Simulation summary

According to HSE06+D3(BJ), monoclinic C₆H₆FNO in P2₁ has a volume per atom of 10.5 Å³/atom.

Experiment gives HfO2 (tetragonal, P42/nmc) a density of 10010 kg/m³. According to PBEsol, rutile HfO2 in P42/mnm has a crystal density of 9.444 g cm⁻³, an average distance from each atom to its closest neighbor of 2.076 Å, a cell length a of 4.811 Å, a lattice parameter c of 3.198 Å and a Hf-site bond length averaged over the 6 nearest neighbours of 2.077 Å.

According to MACE-MPA-0 (machine-learned potential), CsMnCoCl6 in P312 has a frequency of the lowest Γ-point optical mode (negative values denote imaginary frequencies) of 41.65 1/cm.

At the r2SCAN level, monoclinic PtSr₂Zn in P2₁/m shows a crystal density of 6.315 g cm⁻³, an average distance from each atom to its closest neighbor of 2.871 Å, a cell length a of 6.166 Å, a unit cell dimension b of 4.452 Å, a lattice parameter c of 8.815 Å and an angle β between the conventional lattice vectors a and c of 108.7 °.

At the rSCAN level, monoclinic lanthanum zirconium oxide in C2/m (+3% equibiaxial strain in (001)) shows a calculated minimum direct energy gap of 4.537 eV.

At the PET-OMat-S (machine-learned potential) level, rhombohedral Mo₃Ru₄Zn in R3̄m shows a frequency of the lowest Γ-point optical mode (negative values denote imaginary frequencies) of 54.40 1/cm.

At the LDA level, cubic Ba₄Fe in Pm3̄m shows a total magnetic moment per atom of 0.37 μ_B/atom.

At the GW (G0W0@PBEsol) level, rhombohedral Ga₂SSe in R3m (+2% equibiaxial strain in (0001)) shows a calculated band gap of 1.71 eV.